Calculated properties

PET-MAD-S 1.6 (machine-learned potential) predicts that NiAs-type palladium monotelluride (-2.4% (10-10) biaxial strain) has a strain-induced change in total energy of 7.786 meV atom⁻¹ and an average in-plane stress (σxx + σyy)/2 (tensile > 0) of -2.385 GPa.

PBEsol predicts that Cr6N (P-31m) (fixed Cr6O cell) (remark: without LO-TO splitting) has a maximum zone-center phonon frequency (no LO-TO splitting) of 688 cm-1.

r2SCAN gives Mg2Cd3O5 (I4/mmm) a calculated band gap of 0.69 eV.

optB88-vdW predicts that AlGaPN (I-4m2) has a DOS near EF (about ±0.4 eV) of 0.345 states/eV per atom.

PBEsol+DMFT gives RuAgO4 (I-4) a maximum dynamically screened moment of a d shell in the paramagnetic state of 0.486 μ_B, an instantaneous d-shell moment (maximum over sites) of 1.687 μ_B and a QP mass enhancement of 1.376.

r²SCAN+D3(BJ)-ATM gives NbNS (P21/c) a DOS near EF (about ±0.4 eV) of 0.345 states/eV per atom.

HSE06 predicts that CdAlSiN3 (P21) (+3% (100) biaxial strain) (remark: without LO-TO splitting) has a maximum zone-center phonon frequency (no LO-TO splitting) of 879 cm-1.

LDA predicts that Hf2S3Se (Pm) (-2.25% biaxial (100) strain at constant perpendicular cell length) has a strain-induced change in total energy of 13.67 meV atom⁻¹ and an average in-plane stress (σxx + σyy)/2 (tensile > 0) of -4.284 GPa.

PBEsol predicts that WC-type MoN (P-6m2) (remark: without LO-TO splitting) has a maximum zone-center phonon frequency (no LO-TO splitting) of 512 cm-1.

PBEsol+SOC gives Mg4Mn4Si3Ge (I4mm) (ε_[110] = +1.5%, uniaxial) (remark: not the ground state; doubtful: the result may owe much to the strain of another method's geometry) a magnetic moment of 0.69 μB/atom.

WC gives CaZn2Al (R-3m) an E_form of -0.17 eV per atom.

r2SCAN gives Ti4WRu (P4/mmm) a c-axis resistivity–mean free path product of 14.06 10⁻¹⁶ Ω m².

HISS+SOC predicts that BeTe (P42/mnm) has a calculated band gap of 2.57 eV. As measured, BeTe (zinc blende, F-43m) has a band gap of 2.8 eV (300 K, indirect, optical reflection).

r2SCAN predicts that Mg3Pd2Cu (P4/mmm) has a DOS near EF (about ±0.2 eV) of 0.332 states/eV per atom, a Drude ħω_p (rms average over x, y and z) of 7.175 eV, a ħω_p,c of 7.485 eV, a (ρλ)_avg over directions of 9.361 10⁻¹⁶ Ω m², a ρλ perpendicular to the c-axis of 9.103 10⁻¹⁶ Ω m² and a c-axis resistivity–mean free path product of 9.922 10⁻¹⁶ Ω m².

PBE0 gives ScGa2AlN4 (P-42m) a calculated band gap of 4.51 eV.

PBEsol gives KPF6 (Fm-3m) (remark: doubtful) an avg. NN distance at the K site (6 neighbors) of 2.617 Å.